- AlBe2CuS4 (space group Pmn21), P substituting for S: r²SCAN, against HSE06's band edges defect's acceptor level, above the valence-band top 1.39 eV, defect's deepest level, from the nearer band edge 1.39 eV, peak energy of the acceptor's emission 2.36 eV, defect's classical barrier to capture 6.18 eV
- GaTeCl (space group Pnnm), Zn substituting for Ga: r²SCAN+rVV10, against HSE06's band edges defect's acceptor level, above the valence-band top 0.76 eV, defect's deepest level, from the nearer band edge 0.76 eV, defect's classical barrier to capture 0.51 eV
- Sr3SbI3 (space group I4132), Te on I's site: r²SCAN, against HSE06's band edges defect's acceptor level, above the valence-band top 0.71 eV, defect's deepest level, from the nearer band edge 0.71 eV, peak energy of the acceptor's emission 1.18 eV, defect's classical barrier to capture 0.85 eV
- Be2Zn2CdS5 (space group P21), P substituting for S: r²SCAN+rVV10, against HSE06's band edges defect's acceptor level, above the valence-band top 1.19 eV, defect's deepest level, from the nearer band edge 1.19 eV, peak energy of the acceptor's emission 2.47 eV, defect's classical barrier to capture 4.79 eV
- GaTeI (space group P21/c), Sb substituting for Te: r²SCAN+rVV10, against HSE06's band edges defect's acceptor level, above the valence-band top 0.88 eV, defect's deepest level, from the nearer band edge 0.88 eV
- ZnGaAlGeN4 (space group I-4), Be on Al's site: r²SCAN, against HSE06's band edges defect's acceptor level, above the valence-band top 0.64 eV, defect's deepest level, from the nearer band edge 0.64 eV
- CuLi2I3 (space group Cmc21), Te substituting for I: r²SCAN, against HSE06's band edges defect's acceptor level, above the valence-band top 1.61 eV, defect's deepest level, from the nearer band edge 1.61 eV, peak energy of the acceptor's emission 2.23 eV, defect's classical barrier to capture 4.44 eV
- Chevrel-phase Mo3MgSe4 (space group P-1), vacancy on the Se sublattice: r²SCAN, against HSE06's band edges defect's acceptor level, above the valence-band top 1.24 eV, defect's deepest level, from the nearer band edge 0.68 eV
- beta-dialuminum tritelluride (space group P21/c), Sb substituting for Te: r²SCAN+rVV10, against HSE06's band edges defect's acceptor level, above the valence-band top 1.39 eV, defect's deepest level, from the nearer band edge 1.06 eV, peak energy of the acceptor's emission 0.88 eV, defect's classical barrier to capture 1.08 eV
- AlInSi2Se6 (space group P4/mbm), H in an interstitial position: r²SCAN+rVV10, against HSE06's band edges defect's acceptor level, above the valence-band top 0.86 eV, defect's deepest level, from the nearer band edge 0.73 eV, formation energy of interstitial H⁺ at the valence-band top 1.12 eV
- chalcopyrite CuBSe2, As substituting for Se: r²SCAN, against HSE06's band edges defect's acceptor level, above the valence-band top 0.80 eV, defect's deepest level, from the nearer band edge 0.80 eV, peak energy of the acceptor's emission 1.50 eV, defect's classical barrier to capture 6.70 eV
- MgCdBe2S4 (space group P21), P on S's site: r²SCAN, against HSE06's band edges defect's acceptor level, above the valence-band top 1.49 eV, defect's deepest level, from the nearer band edge 1.49 eV, peak energy of the acceptor's emission 2.22 eV, defect's classical barrier to capture 2.57 eV